## MnSiN$_{2}$ (space group P6$_{3}$/mmc), on the lattice of MnCN2
PBEsol+DMFT results
highest long-lived on-site d-electron moment in the paramagnetic (PM) phase: 3.519 Bohr magnetons
largest instantaneous d-shell magnetic moment: 3.715 Bohr magnetons

## Ca$_{3}$Sc$_{3}$Si$_{2}$TaO$_{14}$ (space group P321)
DFT-r2SCAN results
mean atomic volume: 13 Å^3/atom

## TiMnRh$_{2}$ (space group Pmmm)
DFT-PBEsol results
density of electronic states g(E) within roughly 0.4 eV on either side of the Fermi level: 0.692 states/eV per atom
maximum local spin moment: 3.220 Bohr magnetons

## Hf$_{3}$Ti$_{3}$CN$_{2}$ (space group P31m)
PET-OMat-S (machine-learned potential) results
remark: without LO-TO splitting
maximum zone-center phonon frequency (no LO-TO splitting): 602 1/cm

## KReBr6 (space group R-3)
PET-OMat-S (machine-learned potential) results
remark: without LO-TO splitting
maximum zone-center phonon frequency (no LO-TO splitting): 216 1/cm

## C2H4N2S2 (space group P21/c), at 2 GPa
r2SCAN+D3(BJ) results
maximum distance from N to its first-shell neighbors: 1.032 angstrom
ΔV/V$_{0}$: -10.61 %

## CaNiBr$_{6}$ (space group R$\bar{3}$)
PET-OMAD-S (machine-learned potential) results
VRH shear modulus G: 8.64 GPa
Hill Young's modulus E$_{H}$: 23.69 GPa
elastic stiffness constant C$_{11}$: 39.47 GPa
elastic stiffness constant C$_{12}$: 22.30 GPa
elastic stiffness constant C$_{13}$: 26.32 GPa
elastic stiffness constant C$_{33}$: 50.37 GPa

## Mn$_{4}$FeRu$_{3}$Ni$_{4}$In$_{4}$ (space group P$\bar{4}$3m)
PBEsol+DMFT results
highest long-lived on-site d-electron moment in the paramagnetic (PM) phase: 3.636 Bohr magnetons
largest instantaneous d-shell magnetic moment: 3.785 Bohr magnetons

## ordered Cd$_{0.75}$Hg$_{0.25}$Se (space group Pmm2)
DFT-PBEsol results
formation energy from the elements: -0.5 eV per atom

## Co$_{6}$Ga$_{2}$Al (space group C2/m)
DFT-r2SCAN results
average distance from the Co site to its 14 nearest neighbors: 2.659 angstrom

## HfZr6In (space group Cmmm), Cmmm order
r2SCAN+SOC results
remark: doubtful: it includes the strain energy of another functional's geometry
E − E(P4/mmm ordering): 11.54 meV per atom

## Al$_{3}$NiS$_{6}$ (space group R$\bar{3}$)
DFT-HSE06 results
magnetic moment per atom: 0.1 μB per atom

## SrCoRh4P2 (space group Immm)
PET-OMat-S (machine-learned potential) results
mean atomic volume: 15 Å^3/atom

## Co4PdPt (space group Cm), no spin
DFT-PBEsol results
mean atomic volume: 12 Å^3/atom

## FeNi$_{8}$Au$_{2}$ (space group C2/m)
r2SCAN-L results
remark: doubtful: it includes the strain energy of another functional's geometry
formation energy from the elements: 0.1 eV per atom

## Ti$_{4}$TaC$_{5}$ (space group I4/m), on the lattice of Zr4TaC5
revTPSS results
density of electronic states g(E) within roughly 0.2 eV on either side of the Fermi level: 0.268 states/eV per atom